Simulation summary

Q: What does r²SCAN give for an unsupported 0.59-nm-thick nanosheet with (001) faces, made of tantalum monoarsenide (space group I4_1md, tetragonal) (asymmetric slab of 4 atomic layers, ordered H adlayer (8.4 atoms/nm²) on the Ta-terminated top surface, 300 K, transport along the lower-conductivity in-plane <100> direction) (remark: not checked against measurements; magnetic here, unlike the bulk, perhaps spuriously; functionals differ widely on its moments)?
A: The width-normalized ballistic conductance at ΔEF = -0.2 eV is 3.37 G₀/nm, the width-normalized ballistic conductance at ΔEF = -0.1 eV is 2.82 G₀/nm, the width-normalized ballistic conductance at ΔEF = +0.1 eV is 2.05 G₀/nm and the width-normalized ballistic conductance at ΔEF = +0.2 eV is 2.15 G₀/nm.

Task: estimate the RPBE on rescaled r2SCAN geometries result for an unsupported 0.73-nm-thick nanosheet with (100) faces, made of PtAl (space group P2_13, cubic) (6 atomic planes, top and bottom Al/Pt-terminated and truncated 0.92 Å above the next Al/Pt plane, ordered H adatoms on the top face at a coverage of 4.2 nm⁻², 300 K, in-plane transport along the less conducting <100> axis) (remark: not checked against measurements).
Answer: width-normalized ballistic conductance at ΔEF = -0.2 eV 3.26 G₀/nm, width-normalized ballistic conductance at ΔEF = -0.1 eV 2.94 G₀/nm, width-normalized ballistic conductance at ΔEF = +0.1 eV 4.33 G₀/nm and width-normalized ballistic conductance at ΔEF = +0.2 eV 4.79 G₀/nm

Q: What does RPBE on rescaled r2SCAN geometries give for an unsupported 0.8-nm-thick nanosheet with (10-10) faces, made of Pt2Al3 (space group P-3m1, trigonal) (7-atomic-layer slab, Al termination on both surfaces, 300 K, current ∥ [1-210]) (remark: not checked against measurements)?
A: The width-normalized ballistic conductance at ΔEF = -0.2 eV is 3.27 G₀/nm, the width-normalized ballistic conductance at ΔEF = -0.1 eV is 3.04 G₀/nm, the width-normalized ballistic conductance at ΔEF = +0.1 eV is 3.79 G₀/nm and the width-normalized ballistic conductance at ΔEF = +0.2 eV is 5.03 G₀/nm.

Q: What does PBEsol on rescaled r2SCAN geometries give for a free-standing 0.64 nm thick (111) film of TaN (space group Fm-3m) (5 atomic layers, both faces Ta-terminated, 300 K, current along [1-21]) (remark: not checked against measurements)?
A: The conductance per unit width in the ballistic limit is 6.07 G₀/nm, the area-normalized ballistic conductance is 0.745 ×10¹⁵ S/m², the ballistic G/A as a fraction of the bulk value is 0.444 and the bulk-normalized conductivity (CRTA, same τ as bulk) is 0.203.

Q: What does PBEsol + non-self-consistent spin-orbit coupling on rescaled r2SCAN geometries give for an unsupported 3.04-nm-thick nanosheet with (111) faces, made of zirconium(III) nitride (space group Fm-3m, cubic) (23-atomic-layer slab, Zr termination on both surfaces, 300 K, current ∥ [1-21]) (remark: not checked against measurements; functionals differ widely on its moments; run without spin, though it may be magnetic)?
A: The conductance per unit width in the ballistic limit is 28.0 G₀/nm, the area-normalized ballistic conductance is 0.718 ×10¹⁵ S/m², the ballistic G/A as a fraction of the bulk value is 0.626 and the bulk-normalized conductivity (CRTA, same τ as bulk) is 0.358.

Q: What does PBEsol on rescaled r2SCAN geometries give for an unsupported 0.65-nm-thick nanosheet with (11-20) faces, made of molybdenum monophosphide (space group P-6m2, hexagonal) (slab of 4 atomic layers, ordered O adlayer (5.6 atoms/nm²) on the top surface, 300 K, transport along [0001]) (remark: not checked against measurements; a lower magnetic state may have been missed; functionals differ widely on its moments)?
A: The conductance per unit width in the ballistic limit is 4.08 G₀/nm, the area-normalized ballistic conductance is 0.492 ×10¹⁵ S/m², the ballistic G/A as a fraction of the bulk value is 0.648, the bulk-normalized conductivity (CRTA, same τ as bulk) is 0.350 and the fraction of the adsorbate-free film's ballistic conductance along the same lattice direction is 0.724.

Task: estimate the PBEsol on rescaled r2SCAN geometries result for an unsupported 3.09-nm-thick nanosheet with (100) faces, made of osmium monosilicide (space group Pm-3m, cubic) (21-atomic-layer slab, Si termination on both surfaces, 300 K, current ∥ [010]) (remark: not checked against measurements; functionals differ widely on its moments).
Answer: conductance per unit width in the ballistic limit 21.2 G₀/nm, area-normalized ballistic conductance 0.533 ×10¹⁵ S/m², ballistic G/A as a fraction of the bulk value 1.20 and bulk-normalized conductivity (CRTA, same τ as bulk) 0.721

Q: What does r²SCAN give for an unsupported 1.12-nm-thick nanosheet with (101) faces, made of copper dialuminide (space group I4/mcm, tetragonal) (18 atomic layers, Al termination top and bottom, bulk-truncated d12(Al–Cu) = 0.34 Å, ordered N adatoms (4.3 nm⁻²) on the top face only, 300 K, I ∥ [010]) (remark: not checked against measurements; partly reconstructed from the ideal cut)?
A: The conductance per unit width in the ballistic limit is 6.42 G₀/nm, the area-normalized ballistic conductance is 0.443 ×10¹⁵ S/m², the ballistic G/A as a fraction of the bulk value is 0.477 and the bulk-normalized conductivity (CRTA, same τ as bulk) is 0.239.

Q: What does RPBE on rescaled r2SCAN geometries give for an unsupported 1.9-nm-thick nanosheet with (0001) faces, made of vanadium disilicide (space group P6_222, hexagonal) (9-layer slab at 300 K, current in the [10-10] direction) (remark: not checked against measurements)?
A: The conductance per unit width in the ballistic limit is 7.71 G₀/nm, the area-normalized ballistic conductance is 0.311 ×10¹⁵ S/m², the ballistic G/A as a fraction of the bulk value is 0.759, the bulk-normalized conductivity (CRTA, same τ as bulk) is 0.695 and the relative contribution of the majority spin channel to the total ballistic conductance is 49 %.

Task: estimate the PBEsol on rescaled r2SCAN geometries result for an unsupported 3.08-nm-thick nanosheet with (111) faces, made of elemental rhodium (space group Fm-3m, cubic) (slab of 14 atomic layers, ordered O adlayer (8 atoms/nm²) on the top surface, 300 K, transport along [10-1]) (remark: not checked against measurements).
Answer: width-normalized ballistic conductance at ΔEF = -0.2 eV 63.8 G₀/nm, width-normalized ballistic conductance at ΔEF = -0.1 eV 63.5 G₀/nm, width-normalized ballistic conductance at ΔEF = +0.1 eV 59.6 G₀/nm and width-normalized ballistic conductance at ΔEF = +0.2 eV 59.7 G₀/nm

Q: What does r²SCAN give for a free-standing 1.18 nm thick (110) film of HfSi2 (space group Cmcm) (20 atomic layers, both faces Si-terminated and cut 0.38 Å above the next Si layer, 300 K, current along [001]) (remark: not checked against measurements)?
A: The conductance per unit width in the ballistic limit is 4.59 G₀/nm, the area-normalized ballistic conductance is 0.301 ×10¹⁵ S/m², the ballistic G/A as a fraction of the bulk value is 0.721 and the bulk-normalized conductivity (CRTA, same τ as bulk) is 0.410.

Task: estimate the r2SCAN on rescaled PBEsol geometries result for an unsupported 1.21-nm-thick nanosheet with (100) faces, made of nickel (space group Fm-3m, cubic) (7-layer slab at 300 K, current in the [011] direction) (remark: not checked against measurements).
Answer: conductance per unit width in the ballistic limit 25.0 G₀/nm, area-normalized ballistic conductance 1.59 ×10¹⁵ S/m², ballistic G/A as a fraction of the bulk value 0.938, bulk-normalized conductivity (CRTA, same τ as bulk) 0.898 and relative contribution of the majority spin channel to the total ballistic conductance 35 %

Task: estimate the r²SCAN result for an unsupported 1.14-nm-thick nanosheet with (001) faces, made of tantalum monophosphide (space group I4_1md, tetragonal) (8 atomic planes, different top and bottom terminations (top: Ta), ordered array of 9 Cl adatoms per nm² on the upper surface, at 300 K, current flow in the better-conducting in-plane ⟨100⟩ direction) (remark: not checked against measurements).
Answer: width-normalized ballistic conductance at ΔEF = -0.2 eV 8.68 G₀/nm, width-normalized ballistic conductance at ΔEF = -0.1 eV 7.62 G₀/nm, width-normalized ballistic conductance at ΔEF = +0.1 eV 6.19 G₀/nm and width-normalized ballistic conductance at ΔEF = +0.2 eV 4.93 G₀/nm

Task: estimate the r²SCAN result for an unsupported 1.17-nm-thick nanosheet with (110) faces, made of columbium (space group Im-3m, cubic) (slab of 5 atomic layers, ordered N adlayer (6.4 atoms/nm²) on the top surface, 300 K, transport along [001]) (remark: not checked against measurements; magnetic here, unlike the bulk, perhaps spuriously; functionals differ widely on its moments).
Answer: width-normalized ballistic conductance at ΔEF = -0.2 eV 20.5 G₀/nm, width-normalized ballistic conductance at ΔEF = -0.1 eV 19.3 G₀/nm, width-normalized ballistic conductance at ΔEF = +0.1 eV 17.7 G₀/nm and width-normalized ballistic conductance at ΔEF = +0.2 eV 18.4 G₀/nm

Q: What does r²SCAN give for an unsupported 1.96-nm-thick nanosheet with (111) faces, made of Al2Sc (space group Fd-3m, cubic) (17-atomic-layer slab, both surfaces Al-terminated, unrelaxed spacing of 1.64 Å to the subsurface Sc layer, T = 300 K, transport along [10-1]) (remark: not checked against measurements)?
A: The width-normalized ballistic conductance at ΔEF = -0.2 eV is 13.2 G₀/nm, the width-normalized ballistic conductance at ΔEF = -0.1 eV is 12.2 G₀/nm, the width-normalized ballistic conductance at ΔEF = +0.1 eV is 9.14 G₀/nm and the width-normalized ballistic conductance at ΔEF = +0.2 eV is 9.35 G₀/nm.